DFT results

r2SCAN run on InZn₂PN₄ in I-4 finished: computed minimum direct energy gap = 2.305 eV
LDA run on CdBaNaSb in F-43m finished: Poisson's ratio (Voigt–Reuss–Hill average) = 0.337, polycrystalline longitudinal elastic wave velocity vl = 2.905 km s⁻¹, polycrystalline transverse sound velocity = 1.440 km s⁻¹, Debye temperature from elastic constants = 154.7 K
HSE06+D3 run on C2N2O in Cmce finished: computed VBM–CBM gap = 6.5 eV
vdW-DF2 run on Co₆TaTi in Fm-3m finished: Poisson's ratio (Voigt–Reuss–Hill average) = 0.271, polycrystalline longitudinal elastic wave velocity vl = 5.921 km s⁻¹, polycrystalline transverse sound velocity = 3.318 km s⁻¹, Debye temperature from elastic constants = 474.2 K